Computed values

Calculations on HoMoO4Br in P-1 with DFT (r2SCAN) yield a modulus of rigidity of 25.7 GPa, a tensile modulus of 66.1 GPa, a Poisson ratio (ν) of 0.29, a crystal density of 5.48 g/cm3, a bulk modulus (K) of 50.4 GPa and an A^U of 2.0. With DFT (r2SCAN), we obtain for InBO2 in P41 a modulus of rigidity of 14.5 GPa, a tensile modulus of 35.9 GPa, a Poisson ratio (ν) of 0.24, a crystal density of 4.30 g/cm3, a bulk modulus (K) of 17.9 GPa and an A^U of 2.4. With r2SCAN+rVV10, we obtain for Ag7SbTe6 in R3 a modulus of rigidity of 11.3 GPa, a tensile modulus of 31.1 GPa, a Poisson ratio (ν) of 0.37, a crystal density of 7.45 g/cm3, a bulk modulus (K) of 40.7 GPa and an A^U of 5.0. Calculations on zirconium nickel silicide (Zr4NiSi) in I422 with DFT (r2SCAN) yield a modulus of rigidity of 33.9 GPa, a tensile modulus of 93.1 GPa, a Poisson ratio (ν) of 0.37, a crystal density of 6.61 g/cm3, a bulk modulus (K) of 120 GPa and an A^U of 1.3.